DFT results

DFT (r2SCAN) run on tetragonal Al2Cu (space group I4/mcm, tetragonal), freestanding 3.11-nm-thick (110)-oriented thin film, [001] transport at 300 K, 29-atomic-layer slab with two Al-terminated surfaces, each cleaved 1.35 Å above the underlying Al layer, top side carrying an ordered H adlayer of 4.9 × 10¹⁴ atoms/cm², from projections onto atom-centered spheres finished: surface-state fraction G_SS/G of the ballistic conductance (states over 75% localised within 5 Å of the surface) = 0.0 %